First-principles data

compound  space group  case  method  result
rock-salt ScAs  -  -  PBE  density of states within about 0.2 eV of the Fermi level 0.136 states/eV per atom; shear modulus (Hill average) 54.21 GPa; Young's modulus (Hill average) 134.4 GPa; elastic constant C11 192.3 GPa; elastic constant C12 32.62 GPa; elastic constant C44 41.65 GPa
Mn$_2$OSeI$_2$  Pmm2  -  rev-vdW-DF2  energy of formation -0.71 eV/atom
Ga$_6$PAs$_5$  P3m1  (10$\bar{1}$0)-plane biaxial strain: +1.2%  GFN1-xTB (tight binding)  energy relative to the unstrained cell 2.461 meV/atom; mean in-plane stress, positive in tension 1.373 GPa
cubic RbPbBr3  Pm-3m  at 2 GPa  PET-OMat-S (machine-learned potential)  volume 39.2 Å³/atom